{"formula": "InGa3P3As", "sg": "Amm2", "case": "neutral As vacancy defect (Vac_As), 32-atom simulation cell", "xc": "r²SCAN", "average outward relaxation of the first-neighbor shell around the defect [Å]": -0.066, "maximum displacement of a host atom from its unrelaxed position [Å]": 0.497}
{"formula": "RbGaCr2O8", "sg": "C2/m", "xc": "HSE06", "theoretical maximum bandgap in the neighbourhood of the Fermi energy [eV]": 3.902, "theoretical occupied-unoccupied gap [eV]": 3.902}
{"formula": "LuH2O2Cl", "sg": "Pnma", "case": "N substituting for O (site 1 of 2), 1 in 16", "xc": "r²SCAN", "remark": "doubtful: the result may have an error that comes from the set-up or the analysis", "maximum local spin moment [μB]": 0.267}
{"formula": "In2F3", "sg": "P-1", "case": "Cl substituting for F (site 3 of 3), 1 in 18", "xc": "PBEsol0", "remark": "doubtful: it relaxed to a cell whose proportions differ from the given one's by over 8%", "theoretical maximum bandgap in the neighbourhood of the Fermi energy [eV]": 2.499, "theoretical occupied-unoccupied gap [eV]": 2.499}
{"formula": "Mg5Pd4Ni", "sg": "P4/mmm", "case": "(110) surface plane, film thickness 8.5 Å", "xc": "r²SCAN", "remark": "doubtful", "density of electronic states g(E) within roughly 0.2 eV on either side of the Fermi level [states/eV per atom]": 0.376}
{"formula": "ZrTiSi", "sg": "I4/mmm", "case": "(001) surface plane, film thickness 7.3 Å", "xc": "r2SCAN+SOC", "surface formation energy [J m⁻²]": 1.81}
{"formula": "ordered PdIn0.5Al0.5", "sg": "P4/mmm", "case": "(110) surface plane, film thickness 8.6 Å", "xc": "PET-OMat-S (machine-learned potential)", "surface formation energy [J m⁻²]": 0.91}
{"formula": "TaW", "sg": "P4/nmm", "case": "Sc dopant on a Ta site (Sc_Ta), 1 of 16 replaced", "xc": "HSE06", "density of electronic states g(E) within roughly 0.4 eV on either side of the Fermi level [states/eV per atom]": 0.627}
{"formula": "ScRh3B4", "sg": "P63/m", "xc": "HSEsol", "density of electronic states g(E) within roughly 0.4 eV on either side of the Fermi level [states/eV per atom]": 0.131}
{"formula": "Pd3Se2", "sg": "Cmcm", "case": "(100) surface plane, film thickness 3.6 Å", "xc": "r2SCAN+SOC", "remark": "doubtful: it includes the strain energy of another functional's geometry", "surface formation energy [J m⁻²]": 0.28}
{"formula": "C16N8H48Br3Cl", "sg": "P1", "xc": "r²SCAN", "electron effective mass [m_e]": 1.09}
{"formula": "AuInBi", "sg": "P3m1", "case": "neutral antisite Bi on the In sublattice (Bi_In) (site 3 of 3), vs. pure elements, 36 atoms/cell", "xc": "MACE-MPA-0 (machine-learned potential)", "ΔE_f [eV]": 0.34}
{"formula": "In6GaP4As3", "sg": "Cm", "case": "Ge substituting for As (next to 4 In), 1 in 9", "xc": "r2SCAN+SOC", "remark": "doubtful: it includes the strain energy of another functional's geometry", "energy of substitution [eV]": 1.48}
{"formula": "BaCa4Zn", "sg": "P4/mmm", "xc": "HSE06", "density of electronic states g(E) within roughly 0.2 eV on either side of the Fermi level [states/eV per atom]": 1.026}
{"formula": "Sc2NbB6", "sg": "P6/mmm", "case": "C substituting for B, 5.56% C", "xc": "r2SCAN-L", "density of electronic states g(E) within roughly 0.4 eV on either side of the Fermi level [states/eV per atom]": 0.151}
{"formula": "Rh6CoNiAl8", "sg": "I4/mmm", "xc": "r²SCAN", "ΔH_f [eV atom⁻¹]": -1.02}
{"formula": "V6AlSn", "sg": "Pm-3", "xc": "optB88-vdW", "remark": "doubtful: the average over energy may be far from the value at the Fermi level itself, and can even change the other way", "density of electronic states g(E) within roughly 0.4 eV on either side of the Fermi level [states/eV per atom]": 1.448}
{"formula": "orthorhombic YAlO3", "case": "Cr dopant on an Al site (Cr_Al), 1 of 8 replaced", "xc": "mBJ", "theoretical maximum bandgap in the neighbourhood of the Fermi energy [eV]": 4.017, "theoretical occupied-unoccupied gap [eV]": 4.017}
{"formula": "Nb3Ti5C8", "sg": "R3m", "case": "B dopant on a C site (B_C) (site 2 of 8), 12.5% B doping", "xc": "MVS", "density of electronic states g(E) within roughly 0.4 eV on either side of the Fermi level [states/eV per atom]": 0.234}
{"formula": "MgPt3", "sg": "Cmmm", "case": "Cd dopant on a Mg site (Cd_Mg), 1 of 8 replaced", "xc": "PBEsol", "density of electronic states g(E) within roughly 0.4 eV on either side of the Fermi level [states/eV per atom]": 0.661}
{"formula": "Co6AlGe", "sg": "P4/mmm", "case": "neutral Co vacancy (site 2 of 3), 32-atom cell, from the pure elements", "xc": "SevenNet-0 (machine-learned potential)", "ΔE_f [eV]": 1.43}
{"formula": "Y2CuAs2", "case": "(11-20) surface slab, approximately 8 Å thick, indexed in the ordered unit cell, with Ag on the outermost Cu sites", "xc": "PBEsol", "density of electronic states g(E) within roughly 0.2 eV on either side of the Fermi level [states/eV per atom]": 0.485}
{"formula": "Fe2Si", "sg": "P-62m", "case": "(10-10) surface, 16.7 Å film", "xc": "r²SCAN", "density of electronic states g(E) within roughly 0.2 eV on either side of the Fermi level [states/eV per atom]": 0.476, "near-E_F spin polarization [%]": -49.46, "maximum local spin moment [μB]": 2.757}
{"formula": "NaLi4NBr2", "sg": "R-3m", "case": "(11-20) surface plane, film thickness 5.7 Å", "xc": "r²SCAN", "ionisation energy [eV]": 3.43}